Simulation summary

At the r2SCAN+U shifted to the HSE06 gap level, AgF₆U [R3̄] shows an ordinary refractive index at 589 nm of 1.62 and an index of refraction for c-polarized light (589 nm) of 1.69.
At the r2SCAN+rVV10 shifted to the HSE06 gap level, Cr₂Se₉ [C2/c] shows a real part of the refractive index for E ∥ b at 589 nm of 3.50, a refractive index at 589 nm nearly parallel to a* of 4.14 and a refractive index (589 nm, 10° from c) of 4.17.
According to r2SCAN+rVV10 shifted to the HSE06 gap, Mg4Te3Se [R3m] has an ordinary refractive index at 589 nm of 2.36 and an index of refraction for c-polarized light (589 nm) of 2.37.
According to r2SCAN shifted to the HSE06 gap, O₆PtSnSr₂ [P2₁/c] has a real part of the refractive index for E ∥ b at 589 nm of 2.42, a n(589 nm) at 62° from the a axis of 2.43 and a refractive index (589 nm, 27° from c) of 2.45.
At the r2SCAN shifted to the HSE06 gap level, CsAgF2 [Cmcm] shows a refractive index for 589 nm light polarised parallel to the a-axis of 1.67, a real part of the refractive index for E ∥ b at 589 nm of 1.66 and an index of refraction for c-polarized light (589 nm) of 1.69.
According to r2SCAN+rVV10 shifted to the HSE06 gap, C₃₂H₄₀N₂O₄ [P1] has a n(589 nm, E nearly ⊥ ac) of 1.61, a n(589 nm) at 6° from the a axis of 1.76 and an index of refraction at 589 nm almost perpendicular to the ab-plane of 1.94.
At the r2SCAN shifted to the HSE06 gap level, Bi₂Hf₃Pd₄Sb₂ [I4̄2m] shows an ordinary refractive index at 589 nm of 5.15 and an index of refraction for c-polarized light (589 nm) of 5.29.
At the r2SCAN+U shifted to the HSE06 gap level, Co₃Mg₂O₈ [P1̄] shows a refractive index (589 nm, 28° from c) of 2.62, a n(589 nm) at 21° from the a axis of 2.84 and a refractive index at 589 nm in a direction 32° from the b axis of 3.18.